Calculated properties

formula; symmetry; case; method; remark; result
hydroxylated α-Al2O3(0001), with 15.3 bridging OH per nm²; -; "band of the Al-O stretch of OH bonded to two Al (mixed with the bend of OH bonded to two Al; 3 modes per cell) at the reacting site after the step O-H* + MoCl5 → O-MoCl4* + HCl, 1.4 nm² cell"; DFT-PBEsol; the product may have lower forms; mean length of the stretching bonds 1.796 Å
initially bare GaAs(110), after adsorbing 3.0 Cl per nm²; -; removal of one surface atom as AsCl3(g), 1.35 nm² cell; HSE06//r2SCAN+rVV10; "not checked against measurements; a rebuilt layer, which a real surface needn't reach; an upper bound"; removal energy (at the easiest site found, with any ligands taken from the surface) 4.19 eV
hydroxylated monoclinic HfO2(-111), with 2.3 terminal OH and 2.3 bridging OH per nm²; -; "band of the C-C stretch of CH2 bonded to C and Si (mixed with the rock of CH3 bonded to C; wag of CH2 bonded to C and Si; the higher in wavenumber of 2 such; one mode per cell) at the reacting site after the step O-H* + Si(nPr)Cl3 → O-Si(nPr)Cl2* + HCl, 1.3 nm² cell"; r2SCAN+rVV10; the product may have lower forms; "mean length of the stretching bonds 1.529 Å; Cartesian force constant between the bond's two atoms (along the bond) 16.8 eV/Å²; share of the named motion in the band 38 %"
gaseous CuHCl; -; name: chlorohydridocopper; binary-encounter-Bethe (BEB) theory on Hartree-Fock orbitals with an ωB97M-V threshold; not checked against measurements; total electron-impact ionization cross section at 12 eV 0.276 Å²
zircon-type ZrSiO4; -; substitutional Cu on the Zr site; DFT-r2SCAN; "the spin is unsure; this charge state isn't settled"; local moment on the Cu atom (charge 0, in its PAW sphere) 0.98 μB
reaction ScCp2Cl* → Sc(cyclo[CCHCHCHCH])CpCl* + H* on Al/Sc-terminated Al3Sc(111) precovered with 3.4 CH3CH(CH2)CH3 per nm²; -; 2.03 nm² surface supercell; harmonic transition-state theory on RPBE//rev-vdW-DF2; "may be too fast, as any rise to the separated fragments isn't counted; the reactant is unbound in this method, so this means little"; "log10 of the forward rate constant in s⁻¹ (200 °C) -14.0; log10 of the forward rate constant in s⁻¹ (300 °C) -9.5; log10 of the forward rate constant in s⁻¹ (400 °C) -6.3"
Zn and Hf co-doped wurtzite Al0.67Sc0.33N (8.33% and 8.33% of cation sites, respectively); -; zero stress, one Al24Sc16Hf4Zn4N48 SQS supercell, coherent switching path through the planar layered-hexagonal structure; r2SCAN+rVV10; -; "mean travel of the anions relative to the cations 0.931 Å; effective charge of an anion over its travel -3.07 e"
hydroxylated (0001) face of La2O3 in the hexagonal phase with an areal density of 10.0 OH per nm²; -; "band of the bend of OH bonded to Hf and two La (the highest in wavenumber of 3 such; one mode per cell) at the reacting site before the step O-H* + O-HfCl3* → (O)2HfCl2* + HCl (earlier: HfCl4 binds at O-H and loses Cl as HCl), 1.2 nm² supercell"; r2SCAN+rVV10; "not checked against measurements; one of several forms of this termination"; infrared intensity (per cell, field normal to the surface) 58 km/mol
non-crystalline SiC hydrogenated to 42 at.% H (cell formula Si40C44H60); -; reaction Si-C + HCl → Si-Cl + H-C of one molecule with one Si-C bond, one 1.88 Å Si–C bond picked for a low transition state, attacked Si bonded to 3 C and 1 Si, leaving C bonded to 2 H and 2 Si at 111°, 111° and 112° to the bond; PBE0-D3(BJ) on r2SCAN+rVV10 geometries; "barely checked against measurements; the glass is a bond-switching model; probably about 0.2 eV too low, to judge by coupled cluster on molecules"; "transition-state energy (relative to the free gas and the empty glass) 0.75 eV; activation barrier (from the molecule's lowest state beside the bond) 1.10 eV"
Cu(111) surface reaction Cp → cyclo[CCHCHCHCH] + H (all species adsorbed); -; -; optB88-vdW//rev-vdW-DF2; not checked against measurements; reaction energy (each species adsorbed separately) 1.20 eV
InGaZnO4; P2/m; F on O's site next to interstitial F, with its cations ordered, on the O site with 2 Ga + 2 Zn neighbours at a mean 1.99 Å, net spin 2 μB at charge +2 and 1 μB at charge +1, in a metastable form at charge +1; HISS; such values missed their lab check; "vertical emission energy if radiative (electron capture at charge +2) 2.00 eV; vertical photoionization energy (hole release from charge +2) 2.04 eV"
alpha-AlF3; R-3c; Nb on Al's site; r2SCAN with HSE06 band edges; such peaks were too low in GaN; emission peak if radiative (hole capture at charge 0) 4.58 eV